Computed values

TiPtSi2 in Pmc21, (010) surface, 18.7 Å film
functional: DFT (PBE)
work function Φ: 4.76 eV

RhCo in C2/m, No. 12, (001) surface plane, 15.8 Å thick film
functional: DFT (PBEsol)
magnetic moment per atom: 1.15 μB/atom

Li₂MgZrO₄ in I4̄m2, No. 119, (100) surface plane, 6.3 Å thick film
functional: HSE06 hybrid DFT
E_vac − E_CBM: 1.52 eV

InAlSbBi in R3m, No. 160, (112̄0) surface plane, 9.2 Å thick film
functional: PBE+rVV10L
remark: doubtful: it includes the strain energy of another functional's geometry
surface energy γ: 0.47 J/m2

AgBiPI in R3m, (11-20) surface, 8.1 Å film
functional: r2SCAN meta-GGA
valence band maximum below the vacuum level: 5.06 eV

KSbS₂ in C2/c, No. 15, (001) surface plane, 8.9 Å thick film
functional: r2SCAN meta-GGA
remark: doubtful: it includes the strain energy of another functional's geometry
surface energy γ: 0.17 J/m2

CdAsSe₃ in R3̄, No. 148
functional: r2SCAN+D3(BJ)
hole effective mass mh* harmonically averaged over directions: 0.929 m_0
polycrystalline shear modulus in the Voigt-Reuss-Hill approximation: 15.80 GPa
isotropic Young's modulus in the Voigt–Reuss–Hill (VRH) scheme: 39.88 GPa
c11: 80.44 GPa
c12: 28.31 GPa
c13: 10.33 GPa

ordered PdGe₀.₅Si₀.₅ in P4/mmm, No. 123, (110) surface plane, 6.5 Å thick film
functional: DFT (PBE)
avg. NN distance rNN: 2.579 Å
vertical distance between the film's topmost and bottommost nuclei: 4.306 Å
shortest nearest-neighbor distance: 2.425 Å

GaAlNAs in Pmm2, No. 25, carbon replacing nitrogen (C_N), 1-in-8 replacement
functional: AM05
remark: doubtful: the average over energy may be far from the value at the Fermi level itself, and can even change the other way
DOS within ~0.4 eV of EF: 0.181 states/eV per atom

Al₂Cu in Pmmm, No. 47, (110) surface plane, 6.5 Å thick film
functional: MS2
DOS within ~0.2 eV of EF: 0.402 states/eV per atom

FeCoAs₂ in Pmn2₁, No. 31, (100) surface plane, 5.1 Å thick film
functional: DFT (PBE)
remark: doubtful: it includes the strain energy of another functional's geometry
surface energy γ: 1.97 J/m2

Ge₂Sb₂Te₅ in Cm, No. 8, (010) surface plane, 9.2 Å thick film
functional: DFT (PBEsol)
remark: doubtful: it includes the strain energy of another functional's geometry
surface energy γ: 0.31 J/m2

ThWB₄ in Cmmm, No. 65, (010) surface plane, 4.8 Å thick film
functional: r2SCAN+SOC
work function Φ: 3.26 eV

InBi in Immm, No. 71
functional: r2SCAN meta-GGA
DOS within ~0.4 eV of EF: 0.444 states/eV per atom

ordered Ge₀.₁Si₀.₉ in P1, No. 1, neutral silicon vacancy (V_Si) (site 3 of 9), germanium-rich, 30 atoms/cell
functional: DFT (PBEsol)
remark: doubtful
energy of formation: 2.52 eV

In3PAs2 in C2, (100) surface, 18.9 Å film
functional: DFT (PBEsol)
E_vac − E_CBM: 4.33 eV